Calculated properties

According to DFT (LDA), AgGeAs (P42/mmc, #131) (remark: doubtful) has a N(E) within ~0.2 eV of EF of 0.244 states/eV per atom.

At the r2SCAN+rVV10 level, Zn4CdAu2Pt (R-3m, #166) shows a N(E) within ~0.2 eV of EF of 0.252 states/eV per atom.

According to DFT-PBEsol, ZnCoMg2O4 (P4mm, #99) (remark: not the ground state) has a N(E) within ~0.2 eV of EF of 0.510 states/eV per atom, a spin polarisation in the vicinity of the Fermi level of -87.43 % and a largest atomic spin magnetic moment of 2.502 μ_B.

According to DFT-PBEsol, ThIr2Si2 (P4/nmm) (-1.5% biaxial strain in the (001) plane) (remark: doubtful) has a N(E) within ~0.2 eV of EF of 0.519 states/eV per atom and an E_strained − E_unstrained of 7.244 meV atom⁻¹.

According to DFT-PBEsol, NbFeSe4 (P2/m, #10) (under 2 GPa) has a N(E) within ~0.2 eV of EF of 0.637 states/eV per atom and a largest atomic spin magnetic moment of 0.000 μ_B.

At the DFT-PBE level, TaZrN2 (P-6m2, #187) (under uniaxial strain of -2.25% in the [11-20] direction) shows a N(E) within ~0.2 eV of EF of 0.347 states/eV per atom, a Fermi-surface average of vF of 4.513 10⁵ m/s, an E_strained − E_unstrained of 8.356 meV atom⁻¹ and a uniaxial stress σ (positive in tension) of -10.81 GPa.

At the DFT-PBEsol level, GaTi2SeS2 (C2, #5) (under uniaxial strain of -1.2% in the [010] direction) shows a N(E) within ~0.2 eV of EF of 0.651 states/eV per atom, an E_strained − E_unstrained of 0.683 meV atom⁻¹ and a uniaxial stress σ (positive in tension) of -1.070 GPa.

At the DFT-PBE level, Ni5PtCoFe (P4/mmm, #123) (+2.4% [110] uniaxial strain, lateral dimensions fixed) shows a N(E) within ~0.2 eV of EF of 1.215 states/eV per atom, a spin polarisation in the vicinity of the Fermi level of -69.81 %, a largest atomic spin magnetic moment of 2.904 μ_B, an E_strained − E_unstrained of 6.624 meV atom⁻¹ and a uniaxial stress σ (positive in tension) of 7.440 GPa.

According to r2SCAN+rVV10, carborundum (P63/mmc, #194) has a N(E) within ~0.2 eV of EF of 0.084 states/eV per atom.

According to DFT-PBEsol, a sheet of HfMoSe10 has a N(E) within ~0.2 eV of EF of 0.385 states/eV per atom.

According to DFT-PBEsol, SnSi9 (R3m) (on the lattice of GeSi9) has a N(E) within ~0.2 eV of EF of 0.095 states/eV per atom.

As measured, Ni (Fm-3m) has a shear modulus of 78 GPa (fcc), a Young's modulus of 207 GPa (bulk) and a C11 of 247 GPa (cubic, single crystal, 298 K). At the DFT-r2SCAN level, fcc nickel shows a N(E) within ~0.2 eV of EF of 1.263 states/eV per atom, a Fermi-surface average of vF of 3.458 10⁵ m/s, a spin polarisation in the vicinity of the Fermi level of -77.83 %, a shear modulus (VRH average) of 105.2 GPa, a modulus of elasticity (Hill average) of 271.4 GPa and an elastic constant C11 of 302.7 GPa.

According to LDA (VWN), a sheet of SnHfSe4 (using the HfSnS4 cell parameters) has a N(E) within ~0.2 eV of EF of 0.204 states/eV per atom.

At the revTPSS level, ordered Ta0.25Nb0.75C (C2/m, #12) (under 3 GPa) shows a N(E) within ~0.2 eV of EF of 0.355 states/eV per atom.

At the optB88-vdW level, Hf2V3N5 (R-3m) shows a N(E) within ~0.2 eV of EF of 0.686 states/eV per atom.

According to PBE+D3(BJ), MoNbS4 (P-6m2, #187) ((0001)-plane biaxial strain: +4.5%, cell clamped out of plane) has a N(E) within ~0.2 eV of EF of 0.493 states/eV per atom, an E_strained − E_unstrained of 55.48 meV atom⁻¹ and an average in-plane normal stress (+ tensile, − compressive) of 9.935 GPa.